(0001) A-type Y2O3 surface, film 5.9 angstroms in thickness
functional: PBEsol
ionisation energy: 6.41 eV